Relaxed structures from a DFT study of NbI5 adsorbed on Si-terminated NbSi2(10-12) precovered with 13.7 Si per nm²

They can include metastable forms and reference structures, such as a clean host or a free molecule. Learned potentials proposed many of the starting structures, and made any amorphous part.

A slab (I5Nb28Si81, net moment 0.7 μB), relaxed in rev-vdW-DF2 with the first 45 atoms held:
114
Lattice="14.3393 0 0 -4.658 10.7008 0 0 0 27.5" pbc="T T F"
Si 10.837 1.617 6
Si 6.56 2.243 6.037
Si -0.275 5.184 6
Si 9.787 5.81 6.037
Si 2.952 8.751 6
Si -1.325 9.377 6.037
Si 13.782 0.504 6.487
Si 2.67 4.071 6.487
Si 5.897 7.638 6.487
Nb 8.364 0.541 6.881
Si 4.105 1.081 6.863
Nb 11.592 4.108 6.881
Si 7.332 4.648 6.863
Nb 0.479 7.674 6.881
Si 10.559 8.215 6.863
Nb 0.284 2.986 7.313
Nb 3.511 6.553 7.313
Nb 6.738 10.12 7.313
Nb 1.702 0.082 7.744
Nb 4.929 3.648 7.744
Nb 8.156 7.215 7.744
Si 9.119 3.031 7.763
Si -1.993 6.598 7.763
Si 1.234 10.165 7.763
Si 12.238 1.901 8.138
Si 1.126 5.468 8.138
Si 4.353 9.035 8.138
Si 6.803 2.023 8.588
Si 2.526 2.649 8.626
Si 10.03 5.59 8.588
Si 5.753 6.216 8.626
Si -1.082 9.157 8.588
Si 8.981 9.783 8.626
Si 9.748 0.911 9.076
Si -1.364 4.478 9.076
Si 1.863 8.045 9.076
Nb 4.331 0.947 9.47
Si 0.071 1.487 9.451
Nb 7.558 4.514 9.47
Si 3.298 5.054 9.451
Nb 10.785 8.081 9.47
Si 6.525 8.621 9.451
Nb 10.589 3.393 9.901
Nb -0.523 6.96 9.901
Nb 2.704 10.526 9.901
Nb 11.987 0.486 10.348
Si 5.107 3.444 10.343
Nb 0.881 4.083 10.347
Si 8.303 6.999 10.326
Nb 4.121 7.618 10.338
Si -2.82 10.542 10.293
Si 8.216 2.283 10.699
Si 11.459 5.842 10.71
Si 0.329 9.423 10.692
Si 2.751 2.439 11.119
Si 9.229 9.583 11.146
Si 12.857 3.043 11.159
Si 5.967 5.95 11.203
Si 1.728 6.684 11.183
Si 4.949 10.152 11.175
Si 5.72 1.32 11.618
Si 9.021 4.854 11.597
Si -2.141 8.416 11.646
Nb 0.344 1.352 12.127
Si 10.379 1.926 12.118
Nb 3.498 4.974 12.071
Si -0.747 5.501 12.107
Nb 6.774 8.432 12.108
Si 2.548 9.052 12.201
Nb 3.339 0.218 12.311
Nb 9.794 7.38 12.464
Nb 6.562 3.726 12.571
Nb 7.94 0.96 12.91
Si 1.23 3.803 12.895
Nb 11.225 4.442 12.94
Nb 0.068 8.073 12.949
Si 12.037 0.17 12.982
Si 4.319 7.544 12.98
Si 4.124 2.693 13.171
Si 7.559 6.114 13.194
Si -3.569 9.755 13.287
Si 12.807 2.484 13.574
Si 8.909 3.342 13.647
Si 1.008 10.445 13.573
Si 1.563 6.061 13.703
Si -2.214 6.774 13.75
Si 5.184 10.172 13.771
Si 8.427 8.728 14.332
Si 1.571 2.064 14.542
Si 3.946 5.741 14.559
Si 13.875 0.349 14.664
Si 6.206 7.667 14.697
Si -1.615 9.743 14.669
Si 6.162 4.978 14.846
Si 9.628 6.256 14.766
Si 6.236 1.828 14.883
Si 3.77 1.244 15.079
Si 0.738 4.25 15.331
Si 1.302 8.035 15.299
Si 8.747 1.63 15.441
Si -1.712 3.973 15.4
Si 10.14 4.104 15.592
Si -1.093 7.71 15.664
Si 5.112 9.337 16.017
Si 2.746 9.953 16.111
Si 2.245 5.964 16.235
Si 10.793 0.766 16.342
Si 12.995 1.733 16.418
I 6.929 4.541 17.276
Nb 7.034 1.597 17.468
I 4.17 1.701 17.751
I 9.746 1.638 18.598
I 2.227 9.628 18.674
I 6.724 2.512 20.218

A slab (I5Nb28Si81, net moment 0.2 μB), relaxed in rev-vdW-DF2 with the first 45 atoms held:
114
Lattice="14.3393 0 0 -4.658 10.7008 0 0 0 27.5" pbc="T T F"
Si 10.837 1.617 6
Si 6.56 2.243 6.037
Si -0.275 5.184 6
Si 9.787 5.81 6.037
Si 2.952 8.751 6
Si -1.325 9.377 6.037
Si 13.782 0.504 6.487
Si 2.67 4.071 6.487
Si 5.897 7.638 6.487
Nb 8.364 0.541 6.881
Si 4.105 1.081 6.863
Nb 11.592 4.108 6.881
Si 7.332 4.648 6.863
Nb 0.479 7.674 6.881
Si 10.559 8.215 6.863
Nb 0.284 2.986 7.313
Nb 3.511 6.553 7.313
Nb 6.738 10.12 7.313
Nb 1.702 0.082 7.744
Nb 4.929 3.648 7.744
Nb 8.156 7.215 7.744
Si 9.119 3.031 7.763
Si -1.993 6.598 7.763
Si 1.234 10.165 7.763
Si 12.238 1.901 8.138
Si 1.126 5.468 8.138
Si 4.353 9.035 8.138
Si 6.803 2.023 8.588
Si 2.526 2.649 8.626
Si 10.03 5.59 8.588
Si 5.753 6.216 8.626
Si -1.082 9.157 8.588
Si 8.981 9.783 8.626
Si 9.748 0.911 9.076
Si -1.364 4.478 9.076
Si 1.863 8.045 9.076
Nb 4.331 0.947 9.47
Si 0.071 1.487 9.451
Nb 7.558 4.514 9.47
Si 3.298 5.054 9.451
Nb 10.785 8.081 9.47
Si 6.525 8.621 9.451
Nb 10.589 3.393 9.901
Nb -0.523 6.96 9.901
Nb 2.704 10.526 9.901
Nb 11.998 0.485 10.3
Si 5.09 3.435 10.331
Nb 0.886 4.058 10.336
Si 8.32 7.002 10.323
Si -2.8 10.55 10.31
Nb 4.112 7.636 10.382
Si 8.207 2.284 10.711
Si 11.458 5.831 10.727
Si 0.313 9.424 10.698
Si 9.249 9.565 11.147
Si 2.789 2.438 11.179
Si 12.845 3.058 11.153
Si 5.959 5.974 11.162
Si 1.726 6.641 11.188
Si 4.939 10.174 11.184
Si 9.013 4.84 11.606
Si 5.747 1.342 11.686
Si -2.127 8.407 11.654
Nb 0.321 1.331 12.097
Si 10.396 1.886 12.13
Nb 3.513 4.94 12.073
Si -0.742 5.474 12.128
Nb 6.765 8.499 12.097
Si 2.457 9.031 12.06
Nb 3.347 0.219 12.4
Nb 6.567 3.809 12.474
Nb 9.808 7.363 12.499
Si 12.239 0.188 12.849
Nb 7.99 0.84 12.927
Si 1.185 3.759 12.874
Nb 0.083 8.014 12.911
Nb 11.185 4.418 12.961
Si 7.545 6.181 13.045
Si 4.338 7.5 13.04
Si 4.262 2.657 13.274
Si -3.549 9.733 13.312
Si 12.769 2.483 13.548
Si 8.812 3.235 13.594
Si 1.01 10.403 13.571
Si 1.649 5.949 13.696
Si -2.201 6.76 13.767
Si 5.423 10.254 13.8
Si 8.479 8.777 14.282
Si 1.515 2.002 14.508
Si 4.422 5.452 14.517
Si 13.975 0.371 14.733
Si 6.377 7.643 14.653
Si -1.548 9.74 14.71
Si 9.536 6.416 14.87
Si 3.392 9.08 14.929
Si 6.949 5.166 15.135
Si 3.709 1.327 15.21
Si 0.652 4.156 15.334
Si 1.364 7.737 15.261
Si 8.767 1.655 15.528
Si 12.468 3.82 15.527
Si 9.998 3.979 15.487
Si 6.763 0.321 15.571
Si -1.07 7.666 15.672
Si 10.713 0.316 16.003
Si 2.456 5.684 16.125
Si 12.735 1.555 16.428
Si 5.304 8.8 16.372
Nb 8.839 5.657 17.204
I 9.705 8.461 17.307
I 7.921 3.038 17.924
I 11.637 5.191 17.936
I 6.083 6.896 18.128
I 8.903 5.984 20.066

A slab (I5Nb28Si81, net moment 0.8 μB), relaxed in rev-vdW-DF2 with the first 45 atoms held:
114
Lattice="14.3393 0 0 -4.658 10.7008 0 0 0 27.5" pbc="T T F"
Si 10.837 1.617 6
Si 6.56 2.243 6.037
Si -0.275 5.184 6
Si 9.787 5.81 6.037
Si 2.952 8.751 6
Si -1.325 9.377 6.037
Si 13.782 0.504 6.487
Si 2.67 4.071 6.487
Si 5.897 7.638 6.487
Nb 8.364 0.541 6.881
Si 4.105 1.081 6.863
Nb 11.592 4.108 6.881
Si 7.332 4.648 6.863
Nb 0.479 7.674 6.881
Si 10.559 8.215 6.863
Nb 0.284 2.986 7.313
Nb 3.511 6.553 7.313
Nb 6.738 10.12 7.313
Nb 1.702 0.082 7.744
Nb 4.929 3.648 7.744
Nb 8.156 7.215 7.744
Si 9.119 3.031 7.763
Si -1.993 6.598 7.763
Si 1.234 10.165 7.763
Si 12.238 1.901 8.138
Si 1.126 5.468 8.138
Si 4.353 9.035 8.138
Si 6.803 2.023 8.588
Si 2.526 2.649 8.626
Si 10.03 5.59 8.588
Si 5.753 6.216 8.626
Si -1.082 9.157 8.588
Si 8.981 9.783 8.626
Si 9.748 0.911 9.076
Si -1.364 4.478 9.076
Si 1.863 8.045 9.076
Nb 4.331 0.947 9.47
Si 0.071 1.487 9.451
Nb 7.558 4.514 9.47
Si 3.298 5.054 9.451
Nb 10.785 8.081 9.47
Si 6.525 8.621 9.451
Nb 10.589 3.393 9.901
Nb -0.523 6.96 9.901
Nb 2.704 10.526 9.901
Si 5.076 3.428 10.314
Nb 0.89 4.061 10.346
Si 8.322 7.021 10.321
Nb 4.12 7.626 10.31
Si -2.816 10.556 10.33
Nb 12.002 0.486 10.362
Si 8.218 2.268 10.7
Si 11.473 5.849 10.683
Si 0.318 9.428 10.677
Si 2.776 2.416 11.189
Si 12.851 3.063 11.185
Si 5.946 5.973 11.158
Si 1.731 6.64 11.154
Si 9.238 9.544 11.186
Si 4.939 10.162 11.213
Si 8.988 4.898 11.596
Si -2.154 8.44 11.637
Si 5.731 1.347 11.679
Si 10.425 1.897 12.108
Nb 3.532 4.961 12.067
Si -0.735 5.514 12.083
Si 2.499 9.023 12.105
Nb 0.282 1.333 12.173
Nb 6.764 8.488 12.155
Nb 3.335 0.208 12.42
Nb 6.57 3.782 12.414
Nb 9.793 7.315 12.47
Si 1.286 3.762 12.879
Nb 11.207 4.45 12.868
Si 4.25 7.496 12.906
Nb 0.077 8.045 12.852
Si 12.187 0.257 13.024
Nb 7.978 0.845 12.954
Si 7.468 6.145 13.08
Si 4.24 2.687 13.267
Si -3.605 9.684 13.367
Si 8.888 3.277 13.467
Si 0.984 10.427 13.538
Si 1.657 6.041 13.633
Si 12.822 2.657 13.715
Si -2.233 6.801 13.742
Si 5.352 10.191 13.863
Si 8.485 8.484 14.412
Si 1.248 2.063 14.628
Si 4.264 5.676 14.556
Si 6.022 7.745 14.617
Si -1.69 9.853 14.828
Si 13.907 0.175 14.864
Si 6.563 4.782 14.931
Si 3.535 1.456 15.216
Si 0.628 4.357 15.236
Si -1.825 4.77 15.249
Si 1.486 7.905 15.156
Si 3.166 9.653 15.231
Si 8.557 1.957 15.385
Si 9.968 4.318 15.379
Si 8.478 6.184 15.444
Si 6.483 0.856 15.519
Si -0.907 7.748 15.489
Si 12.238 2.187 16.024
Si 2.378 5.859 16.149
Si 10.38 0.755 16.327
Si 5.175 9.145 16.383
Nb 11.424 4.286 17.601
I -1.35 6.689 17.981
I -0.592 2.557 18.149
I 9.144 6.192 18.059
I 9.894 2.02 18.635
I 11.533 4.736 20.471
